First-principles data

According to HSE06 ΔSCF on r2SCAN+rVV10 geometries, a Hf atom (in C8H18HfO2; bonded to 2 O, and to 3 O of the surface) of the adsorbed product of the step O-H* + O-Hf(OtBu)3* → (O)2Hf(OtBu)2* + tBuOH (earlier: Hf(OtBu)4 binds at O-H and loses OtBu as tBuOH) on hydroxylated monoclinic HfO2(-111), with 2.3 terminal OH and 2.3 bridging OH per nm² (coverage 0.76 per nm²) (remark: its lab check passed, but had no case like this; the product may have lower forms; less sure for a transition metal in a compound) has a Hf 4f7/2 chemical shift referenced to the substrate's own Hf 4f7/2 line of -0.30 eV. According to PBEsol ΔSCF on r2SCAN+rVV10 geometries, a Hf atom (bonded to 3 N and 5 C) of intact adsorbed HfCp(NMe2)3 on bare Pt(111) (coverage 0.94 per nm²) (remark: not checked against measurements; less sure for a transition metal in a compound) has a core-level Hf 4f7/2 binding-energy shift (relative to Hf bonded to 3 N and 5 C in gaseous HfCp(NMe2)3, after adding the adsorbate-free surface's work function) of 1.54 eV.